Computed values

With LDA, we obtain for Ti3Cu4 [I4/mmm] (+2.4% biaxial strain in the (001) plane) a net spin moment of 0.03 μB/atom.